Simulation summary

Task: estimate the Boltzmann equation in PET-MAD, on a structure that the potential relaxed and DFT didn't, with Cu's mass set to 107.9 result for AlBe2CuO4 (P-3m1) (temperature: 300, mass of: Cu, mass: 107.9).
Answer: mean lattice thermal conductivity at 300 K by the Boltzmann equation in a learned potential, with one element's mass changed 76.25 W/(m K), lattice thermal conductivity in its best direction at 300 K by the Boltzmann equation in a learned potential, with one element's mass changed 95.46 W/(m K), lattice thermal conductivity in its worst direction at 300 K by the Boltzmann equation in a learned potential, with one element's mass changed 37.84 W/(m K), ratio of the best direction's lattice thermal conductivity to the worst's at 300 K by the Boltzmann equation in a learned potential, with one element's mass changed 2.52, mean lattice thermal conductivity with one isotope of each element at 300 K by the Boltzmann equation in a learned potential, with one element's mass changed 78.18 W/(m K) and mean width of the phonons, as a share of their frequency, at 300 K by the Boltzmann equation in a learned potential, with one element's mass changed 0.50 %

Q: What does Boltzmann equation in the hybrid HSE06 give for ScAuSr2O4 (Pbcn) (temperature: 300)?
A: The mean width of the phonons, as a share of their frequency, in HSE06 at 300 K is 17.5 %.

Q: What does r2SCAN+rVV10 give for Cs3H2I (P-3m1)?
A: The formation energy is -0.75 eV per atom.

Task: estimate the PBEsol result for Ti4AlBe3N7 (P3m1).
Answer: volume 8.6 Å³ per atom

Task: estimate the r2SCAN+rVV10 result for CuCdGe3As5 (P1).
Answer: shear modulus 37 GPa and Young's modulus 95 GPa

Task: estimate the r2SCAN+rVV10 result for ZnCd3Ge2Si2As8 (P-4).
Answer: formation energy -0.17 eV per atom

Q: What does r2SCAN give for Ga4InZn3Cd2As5S5 (Pmm2)?
A: The density is 4.92 g/cm³, the energy above competing phases is 28 meV/atom and the cohesive energy is 3.12 eV/atom.

Q: What does r2SCAN give for Al3MgSiAs5 (C222_1)?
A: The volume is 23.1 Å³ per atom.

Q: What does r2SCAN give for the (102) surface of InAl3As4 (I-42m)?
A: The ionization energy is 5.53 eV.

Task: estimate the HSE06 result for Al2Ba3Sb4 (Pnma).
Answer: formation energy -0.91 eV per atom

Task: estimate the HSE06+D3 result for RaCd2Sb2 (Pnma).
Answer: volume 30.8 Å³ per atom

Q: What does Boltzmann equation in r2SCAN give for CoZnS2 (P-4m2) (temperature: 300)?
A: The mean width of the phonons, as a share of their frequency, at 300 K by the Boltzmann equation in r2SCAN is 1.50 % and the share of the lattice thermal conductivity that is tunnelling between modes at 300 K by the Boltzmann equation in r2SCAN is 0.19 %.